Simulation summary

With HSE06 ΔSCF on r2SCAN+rVV10 geometries, we obtain for an O atom (in C2H7O3Si; bonded to C and Si; one of 2 alike) of the adsorbed product of the step O-Si(nPr)(OMe)2* + H2O → O-Si(OH)(OMe)2* + C3H8 (earlier: Si(nPr)(OMe)3 binds at O-H and loses OMe as MeOH) on SiO2(101) (α-cristobalite, single SiOH: 4.9 nm⁻²) (coverage 0.61 per nm²) (remark: its lab check passed, but had no case like this; the product may have lower forms) a core-level O 1s binding energy (from the vacuum level of the adsorbate-free surface, calibrated to one measured line) of 538.20 eV and a core-level O 1s binding-energy shift (relative to the substrate's own line) of 0.25 eV.
Calculations on Hf0.5Zr0.5O2 (polar orthorhombic, No. 29) doped with Y on 3.12% of cation sites and H on 1.56% of anion sites (stress-free, one quasi-random Zr16Hf15YO63H cell, single domain, axis 1 the long one and 3 along the polarization as counted from fluorite) with r2SCAN+rVV10 yield a clamped-ion piezoelectric constant e33 of 0.62 C/m², an internal-strain part of the piezoelectric constant e33 of -2.11 C/m² and a clamped-ion elastic constant C33 of 432 GPa.
With r2SCAN ΔSCF on r2SCAN+rVV10 geometries, we obtain for a C atom (in C6H6N; bonded to N and 2 C) of the adsorbed product of the step aniline → NHPh* + H* (aniline dissociates at a bond to H) on clean Cu(111) (coverage 1.14 per nm²) (remark: its lab check passed, but had no case like this; the product may have lower forms) a core-level C 1s binding energy (from the Fermi level, calibrated to one measured line) of 285.37 eV.
With RPBE + a wind-force scattering model, we obtain for the migration of a substitutional Ta impurity atom into a neighboring V_Ag in Ag (No. 225) (2.9 Å jump with fractional vector 0, 0.5, 0.5) (remark: the same calculation in r2SCAN missed its lab check; not relaxed in its magnetic state) an electron-wind coefficient K, the wind's effective charge times the resistivity (negative if pushed along the electron flow) (current along the jump) of -979 μΩ cm.
With GGA-PBEsol, we obtain for the tetragonal P42/nmc phase of HfO2 with Al (12.5% of cation sites) and Ge (6.25% of cation sites), charge-balanced by vacancies on 3.12% of the O sublattice (stress-free, one quasi-random Hf26Al4Ge2O62 cell) (remark: the same calculation in r2SCAN+rVV10 missed its lab check; the polar phase is strongly distorted; the tetragonal cell is distorted, and is tetragonal only on average) an energy relative to the polar Pca21 phase of -70.8 meV per formula unit.
Calculations on an S atom (bonded to N and Si of the surface; accepting an H bond from N) of reacted atomic S (turned into H2NS (with NH2 from the slab, on Si)) on β-Si3N4(0001) (6.0 NH2/nm², 6.0 NH/nm²) (coverage 0.67 per nm²) with PBEsol ΔSCF on r2SCAN+rVV10 geometries (remark: its lab check passed, but had no case like this; other products may be lower) yield a core-level S 2p3/2 binding energy (from the vacuum level of the adsorbate-free surface, calibrated to one measured line) of 166.77 eV.
With ωB97M-V//ωB97X-D3(BJ), we obtain for gaseous FeBr2(CO)2 (name: dibromodicarbonyliron) a Fe 3d share of the extra electron's orbital in the relaxed anion of 62 %, a C 2p share of the extra electron's orbital in the relaxed anion of 15 %, a Br 4p share of the extra electron's orbital in the relaxed anion of 12 %, a O 2p share of the extra electron's orbital in the relaxed anion of 9 % and a root-mean-square radius of the extra electron's orbital in the relaxed anion of 1.6 Å.
Calculations on an O atom (bonded to 1 Ga and 2 Zn; to 1 Ga and 3 Zn without the defect; 3.63 Å from the defect) at interstitial H (charge -1; as a hydroxyl; nearest metals In at 2.4 Å, Zn at 2.5 Å, In at 2.6 Å, Zn at 2.6 Å and Ga at 3.5 Å) in a-In–Ga–Zn–O with cation ratio In:Ga:Zn = 1:1:4 with HSE06 on r2SCAN geometries (remark: such values missed their lab check; a learned potential made the glass; it may ionize in a larger cell; metals trap two of the electrons, and in HSE06 such forms are almost never as stable as charge +1) yield a quadrupole coupling C_Q of ¹⁷O of -4.29 MHz.
With r2SCAN+rVV10//rev-vdW-DF2, we obtain for the reaction CO* → C* + O* on Si-terminated NiSi2(111) (remark: the same calculation in rev-vdW-DF2 missed its lab check) an activation barrier from the adsorbed reactant of 1.75 eV and an energy of the transition state relative to the gas-phase reactant of 1.44 eV.
Calculations on an O atom (of a hydroxyl; neighbours Zn at 1.94 Å (which has 4 O), Zn at 1.98 Å (4 O), Zn at 2.16 Å (4 O); H at 0.998 Å; 1.0 Å from the defect) at interstitial H (charge +1; as a hydroxyl; nearest metals Zn at 2.2 Å, Zn at 2.4 Å, Ga at 2.4 Å, Zn at 2.5 Å and Zn at 2.5 Å) in a-In–Ga–Zn–O with cation ratio In:Ga:Zn = 1:3:2 with r2SCAN with a full core hole (remark: such values missed their lab check; a learned potential made the glass) yield a shift of the onset of the O K-edge absorption (relative to the same atom without the defect) of 1.48 eV and a shift of the centroid of the O K-edge absorption (relative to the same atom without the defect) of 0.82 eV.
Calculations on the fcc Rh(111) / C2/m CuAl(010) junction (listed from the bottom up, matched at 11:1 surface cells, strained by up to 2.4%, each crystal's close-packed rows turned from the last one's by 5°) with LAK + Landauer transport (remark: the same calculation in r2SCAN missed its lab check on sharp joins of pure metals; an idealized interface; a lower structure may exist) yield a specific resistance of 1.19 fΩ m², a mean electron reflection probability (incident from the lower Rh) of 80.0 %, a mean electron reflection probability (incident from the upper CuAl) of 27.7 % and a Landauer conductance per area of 0.4506 ×10¹⁵ S/m².
Calculations on the gas-phase dissociative electron attachment e⁻ + SiCl3(NHMe) → SiCl2(NHMe) + Cl⁻ with PBE0-D3(BJ)//ωB97X-D3(BJ) (remark: not checked against measurements) yield a thermochemical threshold energy at 0 K of 1.12 eV.
Calculations on Si-doped Σ11 (113)[1-10] symmetric tilt grain boundary in fcc Rh (one solute atom per 0.84 nm²) with GGA-PBEsol (remark: only its sign in r2SCAN was checked against measurements) yield a Rice-Wang change in the work of separation per solute atom (negative if embrittling) (solute left where the cleavage finds it) of -0.56 eV.
With PBEsol on HSE06 geometries, we obtain for Si incorporated on the N sublattice (SiN) in GaN (charge 0, spin 1/2, about C1 symmetry, nucleus: Ga with 3 N at 1.95 Å and 1 Si at 2.22 Å, 2.22 Å from the atom with the most spin) a quadrupole coupling eQVzz/h of ⁶⁹Ga of -16.7 MHz and a net spin on the atom (in its Voronoi cell) of 0.002 electrons.
With PBE0-D3(BJ), we obtain for the gas-phase reaction TeMeI → TeMe + I a Te-I distance to the leaving ligand in the reactant of 2.687 Å, a total Wiberg-Mayer bond order to the leaving ligand of 0.97, a relaxed force constant of the bond that breaks of 170 N/m, a Bader charge on the leaving ligand in the reactant of -0.23 e and an electronic dissociation energy to unrelaxed fragments of 227 kJ/mol.
Calculations on MoI4* + H* → MoI3* + HI* on Si-terminated Mo3Si(110) with harmonic transition-state theory on optB88-vdW//rev-vdW-DF2 (remark: the same calculation in rev-vdW-DF2 missed its lab check on barriers; the barrier may be too low, as DFT didn't follow the whole path) yield a log10 of the forward rate constant in s⁻¹ (200 °C, per site at unit coverages) of -0.6, a log10 of the forward rate constant in s⁻¹ (300 °C, per site at unit coverages) of 2.1, a log10 of the forward rate constant in s⁻¹ (400 °C, per site at unit coverages) of 4.0 and a log10 of the backward rate constant in s⁻¹ (300 °C, per site at unit coverages) of 1.9.
With ωB97X-D3(BJ), we obtain for the TS for the homogeneous vapor-phase exchange of ligands that converts RhCl(CO)2 and SiH2I2 into RhI(CO)2 and SiH2ClI (singlet path) a Si-Cl distance (forming bond) of 2.28 Å and a Si-Cl Mayer bond order (forming bond) of 0.72.
With ωB97X-D3(BJ), we obtain for the reactant complex of the gas-phase reaction Si(CH3)3(NHSi(CH3)3) + SiH3OH → Si(CH3)3(OSiH3) + Si(CH3)3(NH2) (singlet; second reactant: a molecular model of a lone silanol, in its smallest model; surface modeled: silica) an entropy at 298 K and 1 bar relative to the separated reactants of -165.4 J/(mol K) and a total Hirshfeld charge on the first reactant's atoms of 0.11 e.
With rev-vdW-DF2, we obtain for CH3NCH2 on tetragonal MoSi2(112) with Si termination a zero-point energy change on adsorption of 0.06 eV, a net Bader charge on the adsorbate of -1.30 e, a work function change on adsorption (one adsorbate per 1.24 nm²) of -0.41 eV and a highest harmonic wavenumber of the adsorbate of 2990 cm-1.
With r2SCAN+rVV10, we obtain for the removal of one surface atom as GeCl(g) on Ge(100)-p(2×2) + 3.1 Cl/nm², adsorbed on the bare buckled-dimer surface (1.28 nm² cell) (remark: not checked against measurements; an upper bound) a removal energy (at the easiest site found, with any ligands taken from the surface) of 4.58 eV.
Calculations on gaseous CoCl2(OMe2)⁻ (triplet, in loosely held pieces, anion of: dichloro(dimethyl ether)cobalt) with ωB97X-D3(BJ) yield a zero-point energy of 2.262 eV.
Calculations on an O atom (bonded to 2 In, 1 Ga and 1 Zn; 3.33 Å from the defect) at an O vacancy holding one H (charge -1; as H on metal; the missing O was bonded to 3 In and 1 Zn; nearest metals Ga at 1.6 Å, In at 1.7 Å, In at 2.4 Å, Zn at 3.0 Å and In at 3.6 Å) in a-In–Ga–Zn–O with cation ratio In:Ga:Zn = 2:1:1 with r²SCAN (remark: not checked against measurements; a learned potential made the glass; metals trap two of the electrons, and in HSE06 such forms are almost never as stable as charge +1; without the cell's charged background, about 0.2 eV higher per unit of positive charge; with the core hole its sign may differ) yield an initial-state O 1s binding-energy shift (relative to its element's mean in the defect-free film) of 0.83 eV and an initial-state O 1s binding-energy shift (relative to the same atom without the defect) of 0.24 eV.
With harmonic transition-state theory on RPBE//rev-vdW-DF2, we obtain for the reaction cyclo[C(CHCH3)CCHCHCH]* → cyclo[C(CHCH2)CCHCHCH]* + H* on Ru(10-15) a log10 of the forward rate constant in s⁻¹ (200 °C) of 8.8, a log10 of the forward rate constant in s⁻¹ (300 °C) of 9.5, a log10 of the forward rate constant in s⁻¹ (400 °C) of 9.9 and a log10 of the backward rate constant in s⁻¹ (300 °C, per site at unit coverages) of 4.1.
With B2GP-PLYP-D3(BJ)//ωB97X-D3(BJ), we obtain for gaseous V(NMe2)2 (name: bis(dimethylamido)vanadium) (remark: not checked against measurements; spin-contaminated) a vertical ionization energy of 6.39 eV and an adiabatic ionization energy of 5.88 eV.